DFT results

We ran DFT (PBE) on Ca2AlSbO6 [Fm-3m] and found that its average volume per atom is 12 Å3/atom.